KInSbH in R3m, (11-20) slab, 11.3 Å slab | HSE | calculated smallest direct gap: 1.890 eV
MgZn7S8 in P3m1, neutral Mg-on-Zn antisite defect (site 1 of 3), supercell of 32 atoms | r²SCAN | mean outward shift of the defect site's first shell of neighbours: 0.067 Å | largest shift of a host atom: 0.074 Å
CuPS in Pnma, neutral S-on-P antisite defect, vs. pure elements, 24 atoms/cell | GGA-PBEsol | formation energy: 1.03 eV
Ti2Nb3N5 in C2/m, (0 0 1) slab, 4.8 Å slab | HSE | density of states within about 0.2 eV of the Fermi level: 0.382 states/eV per atom
Nb2AlC MAX phase in P63/mmc, Sn substituting for Al, 12.5% Sn | r²SCAN | lattice constant a: 3.117 Å | lattice constant c: 13.98 Å | mean distance from the doped site to its 12 nearest neighbours: 3.015 Å | change in volume per atom: 1.110 %
InAlO3, (100) surface slab, approximately 10 Å thick, indexed in the ordered unit cell, with S on the outermost O sites | GGA-PBEsol | calculated band gap: 1.70 eV
PtAuAg2 in R-3m, (11-20) surface, 7.0 Å film | optB88-vdW (remark: doubtful) | density of states within about 0.2 eV of the Fermi level: 0.368 states/eV per atom
KNaPdSe2 in Cmc21, Fe substituting for Pd, 1 in 6 | r²SCAN | substitution energy: 0.59 eV